Formula; Space group; System; Functional; Remark; Result
Pd₂Cu₂Ag₃; Cm, No. 8; -; LDA; -; near-Fermi-level density of states (DOS, window half-width ≈ 0.2 eV) 0.295 states/eV per atom
Cu₈AgAu; P2/m, No. 10; -; HSE03; -; near-Fermi-level density of states (DOS, window half-width ≈ 0.2 eV) 0.232 states/eV per atom
GeSc2Te4; R-3m; -; LDA; -; "near-Fermi-level density of states (DOS, window half-width ≈ 0.2 eV) 1.050 states/eV per atom; relative energy vs. the R3m polymorph 603.5 meV atom⁻¹"
LiMgIr4Sn4; Pmm2; +1.5% biaxial strain in the (001) plane; BLYP; -; near-Fermi-level density of states (DOS, window half-width ≈ 0.2 eV) 0.449 states/eV per atom
TiMo₂; Fd3̄m, No. 227; -; BLYP; -; near-Fermi-level density of states (DOS, window half-width ≈ 0.2 eV) 0.608 states/eV per atom
FeCo4In5; P4/mmm; -; r²SCAN+rVV10; -; "near-Fermi-level density of states (DOS, window half-width ≈ 0.2 eV) 0.574 states/eV per atom; spin polarization near EF -38.84 %; maximum site-projected spin moment 2.887 μ_B"
ScAuSn; P6̄m2, No. 187; -; revTPSS; -; "near-Fermi-level density of states (DOS, window half-width ≈ 0.2 eV) 0.508 states/eV per atom; Fermi-surface average of vF 5.162 10⁵ m/s"
ordered GeS₁.₅Te₀.₅; -; two-dimensional crystal, biaxial in-plane strain ε = +0.8%; SCAN+rVV10; -; near-Fermi-level density of states (DOS, window half-width ≈ 0.2 eV) 0.212 states/eV per atom
FeV2InN; P4/mmm; on the lattice of FeCo2InN; PBEsol; -; "near-Fermi-level density of states (DOS, window half-width ≈ 0.2 eV) 0.892 states/eV per atom; spin polarization near EF -6.80 %; G_VRH 131.4 GPa; Young's modulus (Voigt–Reuss–Hill average) 346.4 GPa; elastic modulus C11 575.1 GPa; elastic modulus C12 231.8 GPa"
SnPbAs₂; R3m, No. 160; [112̄0], [11̄00] shear strain component = +1.2%; HSE12; -; "near-Fermi-level density of states (DOS, window half-width ≈ 0.2 eV) 0.355 states/eV per atom; Fermi-surface average of vF 8.719 10⁵ m/s"
L12 Pt₃Ag; -; +2.25% axial strain along [111] at fixed cross-section; LDA; -; "near-Fermi-level density of states (DOS, window half-width ≈ 0.2 eV) 0.976 states/eV per atom; Fermi-surface average of vF 4.025 10⁵ m/s"
MgHf₃N₄; I4/mmm, No. 139; +1.5% uniaxial strain parallel to [001]; r²SCAN; -; "near-Fermi-level density of states (DOS, window half-width ≈ 0.2 eV) 0.189 states/eV per atom; strain energy per atom 3.370 meV atom⁻¹; uniaxial tensile stress (negative in compression) 6.641 GPa"
Sc₂InS; R3̄m, No. 166; -3% uniaxial strain parallel to [11̄00]; r²SCAN+D3(BJ)-ATM; -; "near-Fermi-level density of states (DOS, window half-width ≈ 0.2 eV) 0.481 states/eV per atom; Fermi-surface average of vF 4.206 10⁵ m/s; strain energy per atom 5.927 meV atom⁻¹; uniaxial tensile stress (negative in compression) -3.138 GPa"
TlRhCrO₆; P312, No. 149; -; BLYP; doubtful; "near-Fermi-level density of states (DOS, window half-width ≈ 0.2 eV) 0.495 states/eV per atom; maximum site-projected spin moment 1.335 μ_B"
CuInGe₂O₆; R3, No. 146; -; LDA; -; near-Fermi-level density of states (DOS, window half-width ≈ 0.2 eV) 0.444 states/eV per atom
Ni₂HfSi; Pmma, No. 51; -; r²SCAN; -; near-Fermi-level density of states (DOS, window half-width ≈ 0.2 eV) 0.497 states/eV per atom